{"compound": "V", "space_group": "Fd-3m", "method": "v2-sregTM", "density of states within about 0.2 eV of the Fermi level [states/eV per atom]": 1.474}
{"compound": "Na2ThAg2Se4", "space_group": "C2/m", "system": "K at the Na position (K_{Na}), 1 in every 8 substituted", "method": "r2SCAN", "lattice constant a [Å]": 15.43, "lattice constant b [Å]": 4.249, "lattice constant c [Å]": 7.882, "mean distance from the doped site to its 6 nearest neighbours [Å]": 3.328, "change in volume per atom [%]": 1.429}